DFT results

Q: What does HSEsol give for a (111) slab of cesium hexachlorostannate (Fm-3m, no. 225) (5.8 Å thick film)?
A: The electron affinity is 3.50 eV.

Task: estimate the DFT-PBEsol result for As_S (7-fold site) in dicesium trisulfide (Cmc2_1, no. 36) (doped with 8.33% arsenic).
Answer: net spin moment of the cell 1 μB and largest spin moment on one atom 0.209 μB

Task: estimate the DFT-PBEsol result for the (100) surface of IrCoSi2 (P21) (13.7 Å film).
Answer: mean distance to the nearest neighbour 2.327 Å, distance between the film's outermost nuclei 12.66 Å and shortest distance between two atoms 2.261 Å

Q: What does PET-OMat-S (machine-learned potential) give for CaH8Mg3 (Immm, no. 71)?
A: The transverse speed of sound in a polycrystal is 3.753 km/s and the elastic Debye temperature is 552.6 K.

Q: What does DFT-r2SCAN give for the (11-20) surface of TaNbCN (R-3m) (6.3 Å film)?
A: The computed band gap is 0.00 eV.

Task: estimate the DFT-PBE result for a neutral Pd vacancy (site 1 of 2) in NbMoPd2Si2 (Pmn21) (24-atom cell).
Answer: density of states within about 0.4 eV of the Fermi level 0.541 states/eV per atom

Q: What does SevenNet-l3i5 (machine-learned potential) give for FH2La (P6/mmm, no. 191)?
A: The volume is 16.7 Å³/atom.

Q: What does r2SCAN+rVV10 give for a two-dimensional structure of iron(II) sulfide (P4/nmm, no. 129) (3L) (remark: doubtful)?
A: The cleavage energy is 0.44 J/m2.